[r2SCAN+rVV10 shifted to the HSE06 gap] TlAg2AsCl6 (R3): zero-frequency electronic refractive index = 2.11, high-frequency relative permittivity = 4.44, real part of the complex refractive index at 589 nm = 2.20, optical birefringence (λ → ∞) = 0.006, birefringence (λ = 589 nm) = 0.009, Abbe value = 17
[r2SCAN+rVV10 shifted to the HSE06 gap] Ba6Te2Se3S (C2/m, #12): computed E_onset − Eg = 0.32 eV, optical absorption edge at 10 μm⁻¹ (direct transitions only) = 3.06 eV, absorption coefficient at 589 nm from direct transitions = 0.00 per μm, theoretical maximum power conversion efficiency of a 0.5 μm thick solar cell from direct absorption = 7.4 %
[r2SCAN] BTO (P2_1/m, #11): elastic stiffness C46 = 7.7 GPa
[r2SCAN] Cu4Te5O12Cl4 (P4/n, #85): dE_g/dP = 9.3 meV/GPa, computed dE_g/d ln V = -0.43 eV, computed volume deformation potential of the minimum direct band gap = -0.39 eV, d ln M/d ln V = 0.11, bulk modulus B = 45.9 GPa
[r2SCAN+U] Mn2TiO6 (P-31m): CBM effective mass = 1.60 m_e
[r2SCAN] Y-In compound YIn (P4/mmm, #123): largest local spin moment inside an integration sphere = 0.21 Bohr magnetons
[r2SCAN] Gd-Ir-Be compound Gd2Ir2Be (Immm, #71): ε2 at 0.5 eV excluding the intraband (Drude) term = 39, ε2 at 0.75 eV excluding the intraband (Drude) term = 36, ε2 at 1 eV excluding the intraband (Drude) term = 30, ε2 at 1.25 eV excluding the intraband (Drude) term = 21, ε2 at 1.5 eV excluding the intraband (Drude) term = 18, ε2 at 2 eV excluding the intraband (Drude) term = 13
[r2SCAN with spin–orbit coupling] sodium mercury chloride Na6HgCl8 (Fm-3m, #225): valence-band spin splitting = 0.00 meV, k-linear spin-splitting coefficient of the valence band = 0.00 eV Å, conduction-band spin splitting = 0.00 meV, k-linear conduction-band spin-splitting coefficient = 0.00 eV Å
[r2SCAN+rVV10] Tl4OBrF (P21/m): nearest-neighbour bond length d(Tl–O) = 2.31 Å, nearest-neighbour bond length d(Tl–F) = 2.48 Å, nearest-neighbour bond length d(Tl–Br) = 3.20 Å
[r2SCAN] CuTa4Te4Se4 (F-43m): Cu 3d partial density of states at the Fermi level per eV per Cu atom = 0.72, Ta 5d partial density of states at the Fermi level per eV per Ta atom = 0.84, Te 5s partial density of states at the Fermi level per eV per Te atom = 0.008, Te 5p partial density of states at the Fermi level per eV per Te atom = 0.80, Se 4p partial density of states at the Fermi level per eV per Se atom = 0.099
[r2SCAN] Mg-Fe-Rh compound MgFeRh (P4/nmm, #129): EFG tensor eigenvalue Vzz for Mg = 0.67 ×10²¹ V/m², ηQ(Mg) = 0.00, absolute value of the nuclear quadrupole coupling constant of magnesium = 3.24 MHz, highest Mg NQR frequency = 0.971 MHz, EFG tensor eigenvalue Vzz for Fe = 0.08 ×10²¹ V/m², ηQ(Fe) = 0.00
[r2SCAN] ytterbium nickel arsenide YbNi4As2 (P4_2/mnm, #136): average Bader charge of Yb = 1.45 e, average Bader charge of Ni = -0.03 e, average Bader charge of As = -0.66 e
[r2SCAN+U] sodium calcium copper fluoride Na2CaCuF6 (P2_1/c, #14): total magnetic moment per atom = 0.10 μB/atom
[r2SCAN] La-Ag-Al compound LaAg2Al5 (Immm, #71): ratio of absorption cross-section to particle volume for a small sphere suspended in water at wavelengths of 400 to 700 nm = 10 μm²/μm³, ratio of absorption cross-section to particle volume for a small sphere suspended in water at wavelengths of 700 to 1350 nm = 4.0 μm²/μm³
[r2SCAN] calcium rhodium gallium antimonide Ca2Rh5Ga2Sb (P4/mbm, #127): n(Sb 5s) per atom summed over filled states = 1.5, occupied Sb 5s band center relative to the Fermi level = -10.27 eV, n(Sb 5p) per atom summed over filled states = 3.3, occupied Sb 5p band center relative to the Fermi level = -4.01 eV
[r2SCAN+rVV10] RbK(OH)Br (P21/m): m*h,b = 8.1 m_e